DFT results

1. ScGaAl₂O₆ (space group R3), R3 site ordering, fraction of unlike pairs = 38%: SevenNet-l3i5 (machine-learned potential) ΔEf -2.81 eV/atom
2. SnGeRhVS₆, 2D slab: MACE-MPA-0 (machine-learned potential) ΔEf -0.46 eV/atom